Computed values

| formula | symmetry | case | functional | frequency below which heat is carried (50%) [cm-1] | frequency below which heat is carried (90%) [cm-1] |
|---|---|---|---|---|---|
| Ti5Al2C3 | R-3m | at 300 K | r²SCAN | 173 | 260 |
| NiAu2GeO4 | P2/m, No. 10 | T/K = 600 | r2SCAN+U | 68 | 239 |
| chalcopyrite LiGaTe2 | I-42d | at 300 K | r2SCAN+rVV10 | 30 | 69 |
| CrP2S6 | R3 | at 600 K | r2SCAN+rVV10 | 56 | 118 |
| Ca2Nb2O7 | P-1 | at 600 K | r²SCAN | 53 | 384 |
| Cr3Si-type Mo3Sn | - | T/K = 600 | r²SCAN | 106 | 199 |
| Be3Mn4Si3O12Se | P-43n | at 300 K | r2SCAN+U | 50 | 136 |
| inverse spinel NiAl2O4 | P4_122, No. 91 | T/K = 600 | r2SCAN+U | 93 | 173 |
| In2Se2S | C2/m | at 600 K | r2SCAN+rVV10 | 32 | 75 |
| CrP2O8 | C2/c, No. 15 | T/K = 600 | r²SCAN | 91 | 299 |
| Ca4As2S | I-42d | at 600 K | r²SCAN | 63 | 182 |
| Sr4BiAsO | I4mm, No. 107 | T/K = 600 | r2SCAN+rVV10 | 37 | 214 |
| ordered W0.5Mo0.5Te2 | P-6m2, No. 187 | T/K = 600 | r2SCAN+rVV10 | 50 | 90 |
| ordered Rb1.5K0.5S | P-4m2, No. 115 | T/K = 300 | r2SCAN+rVV10 | 31 | 66 |
| Bi2AlCrO6 | R3, No. 146 | T/K = 300 | r2SCAN+U | 50 | 207 |
| MgMnGa4Se8 | C2 | at 600 K | r2SCAN+rVV10 | 35 | 71 |